Calculated properties

trigonal InGaTe (space group P3m1, no. 156) was studied in HSE06, where its formation energy per atom equals -0.18 eV/atom.

Within LDA, monoclinic PtAu3 (space group C2/m, no. 12) (remark: doubtful: it includes the strain energy of another functional's geometry) is found to have a formation energy per atom of 0.05 eV/atom.